Simulation summary

Compound & Space group & Case & Theory & Result \\
\hline
(11$\bar{2}$0) distrontium nitride surface & R$\bar{3}$m & film thickness 9.5 Å & PBEsol & mean NN distance 2.406 Å; z$_{max}$ − z$_{min}$ of the slab's atomic positions 7.644 Å; separation of the closest pair of atoms 2.325 Å \\
ZrSnS$_{2}$Se$_{2}$ & Pm & isolated sheet, 1L & PBE+D3(BJ) & mean NN distance 2.593 Å; thickness d from the bottommost to the topmost atom 3.230 Å; a-axis lattice constant 3.689 Å; b 6.535 Å \\
(010) ordered Sn$_{0.5}$Ge$_{0.5}$O$_{2}$ surface & Cmmm & film thickness 9.8 Å & PBEsol & mean NN distance 1.937 Å; z$_{max}$ − z$_{min}$ of the slab's atomic positions 9.039 Å; separation of the closest pair of atoms 1.859 Å \\
W2Mo & Cmmm & (010) surface, 14.3 Å film & PBE & mean NN distance 2.697 Å; z$_{max}$ − z$_{min}$ of the slab's atomic positions 12.43 Å; separation of the closest pair of atoms 2.638 Å \\